First-principles data

1. orthorhombic Zn<sub>3</sub>BeS<sub>2</sub>Se<sub>2</sub> (Cmm2, No. 35), under biaxial strain of +1% in the (001) plane: r²SCAN longest Be–neighbour distance in the first coordination sphere 2.268 Å, out-of-plane strain normal to (001) -1.098 %